First-principles data

tetragonal AgCsMgTe2 in I-4m2, No. 119 was studied in PET-OMAD-S+D3(BJ) (machine-learned potential) (remark: without LO-TO splitting), where its highest zone-center phonon equals 262 cm-1.

hexagonal AgAlC2V4 in P-6m2, No. 187 was studied in PET-OMat-S (machine-learned potential), where its volume equals 12 Å³/atom.

Within GGA-PBEsol, tetragonal Al8CoFeMn2 in I4/mmm, No. 139 is found to have a volume of 13 Å³/atom.

Within r²SCAN, Ba3Mg2Cu2P4 in P-3m1 (remark: without LO-TO splitting) is found to have a highest zone-center phonon of 346 cm-1.

Within GGA-PBEsol, rhombohedral As3B7P2Sb2 in R3m, No. 160 is found to have an elastic Debye temperature of 649.7 K.

Within HSE12, SrMgPtGe2 in I-4m2 (+2.25% biaxial strain in the (001) plane, other dimensions held) is found to have a density of states within about 0.2 eV of the Fermi level of 0.263 states/eV per atom, an energy relative to the unstrained cell of 10.70 meV/atom and a mean in-plane stress, positive in tension of 3.539 GPa.

Within DFT-LDA, BaCdSn in P63mc is found to have a computed band gap of 0.0 eV.

Sn2WMoSe8 in P3m1 was studied in rVV10, where its density of states within about 0.4 eV of the Fermi level equals 0.315 states/eV per atom.